Calculated properties

Compound  Symmetry  Functional  Result  expt.
LiGaS2  I-42d  r2SCANh  computed band gap 3.50 eV  LiGaS2 (Pna21): band gap = 4.15 eV
Mg3SbP  P21/m  r2SCAN+rVV10  volume 22.6 Å³ per atom  -
CsMg(BF4)3  R-3  r2SCAN  electronic permittivity by r2SCAN 1.81  -
HfAl₂Se₅  C2/m  r2SCAN+rVV10  volume 26.2 Å³ per atom  -